{"formula": "the gas-phase dissociative electron attachment e⁻ + SiH2(NSi2H6) → SiH(NSi2H6)⁻ + H", "xc": "PBE0-D3(BJ)//ωB97X-D3(BJ)", "remark": "not checked against measurements", "thermochemical threshold energy at 0 K [eV]": 1.45}